Simulation summary

Within PET-MAD-S 1.6 (machine-learned potential), HfMoCo2Si2 (Pmc21) is found to have a volume of 13 A^3/atom.
monoclinic Ga3PAs2 (Cm) (Cm order with 50% unlike pairs) was studied in PBEsol, where its total energy with respect to the Cm configuration with 44% unlike-atom pairs equals -1.755 meV/atom.
Within r2SCAN, orthorhombic CaNb5VO16 (Amm2) is found to have a net magnetic moment μ of 0.0 μ_B/atom.
Within PBE, monoclinic SbAuS3 (C2/c) is found to have a Sb-site bond length averaged over the 6 nearest neighbours of 2.814 Å.
Within PBE0, CsNbF6 (R-3) is found to have a theoretical direct gap Eg,dir of 8.271 eV.
Within GW (G₀W₀@PBE), Ba2SnTiO6 (Amm2) (+1% biaxial strain in the (001) plane, other dimensions held) is found to have a theoretical direct gap Eg,dir of 3.994 eV.
paraelectric LiNbO3 (R-3c) (+2% uniaxial strain along [1-100]) was studied in PBEsol (remark: doubtful), where its electron effective mass m* equals 0.58 m_e.
SnGeSi6 (Pm) (+1.5% uniaxial strain along [010], other dimensions held) was studied in PET-MAD-S 1.6 (machine-learned potential), where its strain energy equals 2.095 meV/atom and its σ_uniaxial (tensile > 0) equals 2.021 GPa.
Within PET-MAD-S 1.6 (machine-learned potential), TiN is found to have a G_VRH of 153.3 GPa, a Young's modulus (Voigt–Reuss–Hill average) of 382.4 GPa, a c11 of 550.1 GPa, a c12 of 103.4 GPa and a c44 of 118.6 GPa. In the lab, it shows a shear modulus of 210 GPa (polycrystal, 298 K), a Young's modulus of 340 GPa, a C11 of 625 GPa (cubic), a C12 of 165 GPa (cubic) and a C44 of 170 GPa (cubic).
orthorhombic SiC (I212121) was studied in PET-OMat-S (machine-learned potential), where its bulk modulus K equals 179 GPa. When SiC (phase not stated) is measured, the bulk modulus is 224 GPa.
hexagonal Sc2Ta2Al3 (P6/mmm) (-1% biaxial strain in the (0001) plane) was studied in LDA, where its mean density of states in a window of roughly ±0.2 eV centred on EF equals 0.590 states/eV per atom.
rhombohedral Mg2SbBr (R3m) was studied in SevenNet-0+D3(BJ) (machine-learned potential) (remark: doubtful: it relaxed to a cell whose proportions differ from the given one's by over 8%), where its c44 equals 5.59 GPa and its Poisson's ratio (Hill) equals 0.393.
orthorhombic HfVMn (Imma) was studied in PBEsol, where its volume equals 15 A^3/atom.
Within PBEsol, hexagonal YRuB (P-62m) (on the lattice of ScRuB) is found to have a ⟨dNN⟩ of 2.383 Å and an Y-site bond length averaged over the 11 nearest neighbours of 2.651 Å.
ilmenite TiFeO3 (R-3) (+2% uniaxial strain along [0001]) was studied in PBE, where its net magnetic moment μ equals 0.8 μ_B/atom.
Within HSE06@PBE, Al3PAs2 (I-4m2) (+0.75% uniaxial strain along [100]) is found to have a theoretical direct gap Eg,dir of 2.461 eV.
Within LDA, trigonal GaB2Al3N6 (P31m) is found to have an electron effective mass m* of 0.48 m_e.
tetragonal Mg2Co5GeC2 (P4/mbm) was studied in PBE, where its largest local magnetic moment (spin contribution) equals 0.000 μB.
monoclinic TaNb3C2N2 (C2/m) (+1.5% biaxial strain in the (100) plane) was studied in PBE, where its unit-cell edge length a equals 10.34 Å, its lattice constant b equals 3.188 Å, its lattice constant c equals 5.545 Å, its mass per unit volume equals 9.476 g cm⁻³, its ⟨dNN⟩ equals 2.209 Å and its minimum first-shell distance around Nb equals 2.197 Å.
Within PBE, a sheet of GaS (+3% uniaxial strain in its plane, at right angles to a shortest lattice vector) is found to have a strain energy of 5.625 meV/atom and a uniaxial stress (tension positive) of 2.189 N/m.
Within PBE, Mg2ZnO3 (P-3m1) (+1.6% uniaxial strain along [1-100], other dimensions held) is found to have an electron effective mass m* of 0.29 m_e.
Within PBE, orthorhombic TmMn2GeC (Cmcm) is found to have a volume of 14 A^3/atom.
Within EAM (force field), trigonal PdCu2 (P-3m1) is found to have a volume of 13 A^3/atom.
Within PBE+D3(BJ), alpha-SnO (P4/nmm) (-3.6% biaxial strain in the (001) plane) (remark: doubtful) is found to have a strain energy of 26.45 meV/atom.
trigonal TiSnS4 (P-3m1) was studied in LDA, where its theoretical energy gap equals 0.0 eV.
Within LDA, InGaPAs (P3m1) (+2.25% uniaxial strain along [0001]) (remark: doubtful: the gap is so narrow that the bands may be crossed or inverted) is found to have a theoretical energy gap of 0.1 eV.
NaLiNb2O6 (R3) (-2.4% uniaxial strain along [0001]) was studied in r2SCAN, where its unit-cell edge length a equals 5.363 Å, its lattice constant c equals 13.53 Å, its mass per unit volume equals 4.608 g cm⁻³, its ⟨dNN⟩ equals 1.953 Å, its minimum first-shell distance around Na equals 2.275 Å and its maximum first-shell Na–neighbour separation r_max equals 2.482 Å.
sinoite (Si2N2O) (-1% biaxial strain in the (001) plane) was studied in GW (G₀W₀@PBE), where its theoretical energy gap equals 7.3 eV.
Within PBEsol, rhombohedral CuHV2O6 (R3) is found to have a mass per unit volume of 4.816 g cm⁻³, a ⟨dNN⟩ of 1.677 Å, a unit-cell edge length a of 4.714 Å, a lattice constant c of 14.10 Å and a Cu-site bond length averaged over the 3 nearest neighbours of 2.004 Å.
orthorhombic Li2GeO3 (Cmc21) (-0.5% biaxial strain in the (010) plane) was studied in r2SCAN, where its lowest ω_opt(Γ) (< 0 if imaginary) equals 155.7 cm-1.
monoclinic IrCu2Al6 (P2/m) (at 16 GPa) was studied in PET-OMAD-S (machine-learned potential), where its volume equals 15 A^3/atom.
trigonal ordered CdS0.5Se0.5 (P3m1) (+1% biaxial strain in the (0001) plane) was studied in PBE+D4, where its electron effective mass m* equals 0.08 m_e.